When CsNaCoI4 (P21) is calculated with r²SCAN+rVV10, the net magnetic moment is 0.00 μB per atom.
We ran r2SCAN on ThMgAg2 (Fm-3m) and found that its net magnetic moment is 0.00 μB per atom.
We ran PBEsol on Zr5CuSn3 (P63/mcm) and found that its net magnetic moment is 0.00 μB per atom.
When BiN (P4/nmm) is calculated with r²SCAN+rVV10, the net magnetic moment is 0.00 μB per atom.
When KSn2IrS6 (P63/mcm) is calculated with r2SCAN, the net magnetic moment is 0.00 μB per atom.
We ran r2SCAN on marcasite FeS2 (Pnnm) and found that its net magnetic moment is 0.00 μB per atom.
We ran r2SCAN on PdRu(SO4)3 (P-1) and found that its net magnetic moment is 0.00 μB per atom.
When Rb2CdSi4S10 (I-4) is calculated with r²SCAN+rVV10, the net magnetic moment is 0.00 μB per atom.